First-principles data

[r2SCAN] a-InGaZnO₄, O atom (bonded to 1 In, 1 Ga and 1 Zn; 2.87 Å from the defect) at interstitial H (charge +1; as a hydroxyl; nearest metals In at 2.4 Å, Zn at 2.5 Å, Zn at 2.6 Å, In at 2.6 Å and Ga at 2.7 Å) (remark: not checked against measurements; a learned potential made the glass; without the cell's charged background, about 0.2 eV higher per unit of positive charge; with the core hole its sign may differ): ΔEB(O 1s, initial state) with respect to the pristine-film O average = -0.33 eV, initial-state O 1s core-level binding energy shift relative to the same atom in the defect-free structure = 0.20 eV